DFT results

non-crystalline Si0.33H0.3N0.27O0.1 (2.539 g/cc) / r²SCAN with HSE06's shift (remark: a learned potential made the glass; this method failed a lab check: refractive index) / index of refraction (n) for 633 nm light: 1.938
amorphous La40Si35Ta25 oxynitride with 40% N / a learned potential / ρ_mass: 5.938 g/cm^3 / total atom concentration: 68.98 atoms/nm³ / mean coordination number (CN) of cations: 5.644
non-crystalline silicon germanium oxide (Ge/(Si+Ge) = 0.17) / r2SCAN (remark: a learned potential made the glass) / static dielectric constant: 4.29
non-crystalline Si0.5K0.3B0.14Na0.06Ox / r²SCAN+rVV10 (remark: a learned potential made the glass) / average nearest-neighbor bond length: 2.173 Å / formation energy relative to the pure elements: -2.71 eV/atom
amorphous Ge15Te78Se7 / r²SCAN+rVV10 (remark: a learned potential made the glass) / mass density ρ_m: 5.459 g/cm^3 / Young modulus: 19.5 GPa / mean coordination: 2.43 / average nearest-neighbor bond length: 2.706 Å / formation energy relative to the pure elements: 0.0617 eV/atom
non-crystalline Si0.78Sr0.12Al0.1Ox / r²SCAN with HSE06's shift (remark: a learned potential made the glass) / theoretical Tauc gap: 6.83 eV / index of refraction (n) for 633 nm light: 1.523
non-crystalline Ta0.5Ti0.38Bi0.12Ox / r²SCAN+rVV10 (remark: a learned potential made the glass) / mass density ρ_m: 6.573 g/cm^3 / Young modulus: 91.1 GPa / cation coordination number (mean): 5.62 / average nearest-neighbor bond length: 1.994 Å / formation energy relative to the pure elements: -2.97 eV/atom
non-crystalline silicon boron magnesium oxynitride (Si0.64B0.28Mg0.08O1.166N0.41) / r²SCAN+rVV10 (remark: a learned potential made the glass) / mass density ρ_m: 2.430 g/cm^3 / Young modulus: 97.1 GPa / cation coordination number (mean): 3.74 / average nearest-neighbor bond length: 1.640 Å / formation energy relative to the pure elements: -2.30 eV/atom